## non-crystalline In–Ga–Zn oxide with [In]:[Ga]:[Zn] = 5:1:3, O atom (bonded to 2 In and 1 Zn; 3.96 Å from the defect) at interstitial H (charge -1; as H on metal; nearest metals In at 2.0 Å, In at 2.0 Å, Zn at 2.4 Å, Zn at 2.8 Å and In at 3.6 Å)
r2SCAN results
remark: such values missed their lab check; a learned potential made the glass; usually not the lowest form at this charge
¹⁷O QCC (C_Q): 4.46 MHz
η_Q: 0.50

## monoclinic gallium(III) oxide, C on the O site (CO), threefold-coordinated O site (two tetrahedral Ga neighbors), +4 charge state, C relaxed off-site, resembling an interstitial-vacancy pair, free-carrier scattering neglected, defect concentration 1×10²⁰ cm⁻³, directionally averaged
PBEsol (partly with r²SCAN force constants) + T-matrix and Boltzmann transport results
remark: the same calculation in r2SCAN missed its lab check on dopants that give free carriers; the defect's scattering is probably a little low; rough, as an atom is too loosely held to be harmonic
lattice thermal conductivity κ_L at 300 K for a boundary mean free path of 20 nm: 3.78 W/m·K
lattice thermal conductivity κ_L at 300 K for a boundary mean free path of 100 nm: 4.92 W/m·K
lattice thermal conductivity κ_L at 300 K for a boundary mean free path of 1000 nm: 6.48 W/m·K